Computed values

| compound | system | method | work function [eV] |
|---|---|---|---|
| γ-Ni$_3$Mo | (001) face, 8.8 Å thick film | hybrid DFT (HSE06) | 4.37 |